First-principles data

When NaMgBN$_2$ (I$\bar{4}$m2) is calculated with PET-OMat-S (machine-learned potential), the average volume per atom is 15.1 Å^3/atom. We ran r2SCAN on HfNbSi$_2$O$_7$ (C2) (at the lattice parameters of HfVSi$_2$O$_7$) and found that its mean nearest-neighbor separation is 1.687 Å and its avg. NN distance at the Nb site (6 neighbors) is 2.158 Å.